Sr₂RhCdN [P4/mmm] by PBEsol+DMFT => largest persistent d-electron local moment in the paramagnet 0.044 μB, largest equal-time local magnetic moment of any d shell 1.146 μB, quasiparticle mass enhancement factor m*/mb 1.032
Z phase (NbCrN), under biaxial strain of +1.6% in the (100) plane by PBEsol+DMFT => largest persistent d-electron local moment in the paramagnet 0.105 μB, largest equal-time local magnetic moment of any d shell 1.926 μB, quasiparticle mass enhancement factor m*/mb 1.232
Mo₄Ru₃Co [I4/mmm] by PBEsol+DMFT => largest persistent d-electron local moment in the paramagnet 0.299 μB, largest equal-time local magnetic moment of any d shell 1.765 μB, quasiparticle mass enhancement factor m*/mb 1.239
Fe3Ge [Pm-3m], +3% biaxial strain in the (001) plane by PBEsol+DMFT => largest persistent d-electron local moment in the paramagnet 2.100 μB, largest equal-time local magnetic moment of any d shell 2.474 μB
CrSbF6 [R-3] by PBEsol+DMFT => largest persistent d-electron local moment in the paramagnet 2.953 μB, largest equal-time local magnetic moment of any d shell 3.037 μB
Mn5PtCo6 [Cmmm] by PBEsol+DMFT => largest persistent d-electron local moment in the paramagnet 3.475 μB, largest equal-time local magnetic moment of any d shell 3.652 μB
GdFeO3-type LaTiO₃, -0.8% uniaxial strain parallel to [001] by PBEsol+DMFT => largest persistent d-electron local moment in the paramagnet 0.431 μB, largest equal-time local magnetic moment of any d shell 1.350 μB, quasiparticle mass enhancement factor m*/mb 1.813
Co₂IrNi₃Ga₂ [P4̄m2], under biaxial strain of +1.5% in the (001) plane by PBEsol+DMFT => largest persistent d-electron local moment in the paramagnet 1.325 μB, largest equal-time local magnetic moment of any d shell 1.757 μB, quasiparticle mass enhancement factor m*/mb 2.990
Mg₃MnO₄ [Pmmm], under biaxial strain of -1.6% in the (010) plane by PBEsol+DMFT => largest persistent d-electron local moment in the paramagnet 4.822 μB, largest equal-time local magnetic moment of any d shell 4.840 μB
Nb₂Co₄AlGa [P4/mmm], ordering with P4/mmm symmetry, 33% of pairs unlike by PBEsol+DMFT => largest persistent d-electron local moment in the paramagnet 0.156 μB, largest equal-time local magnetic moment of any d shell 1.726 μB, quasiparticle mass enhancement factor m*/mb 1.350
BaCo₆As₂ [P4/mmm], under biaxial strain of +2.4% in the (001) plane by PBEsol+DMFT => largest persistent d-electron local moment in the paramagnet 1.192 μB, largest equal-time local magnetic moment of any d shell 1.700 μB, quasiparticle mass enhancement factor m*/mb 2.639
NbVS₄ [C2/m] by PBEsol+DMFT => largest persistent d-electron local moment in the paramagnet 0.782 μB, largest equal-time local magnetic moment of any d shell 1.906 μB, quasiparticle mass enhancement factor m*/mb 1.590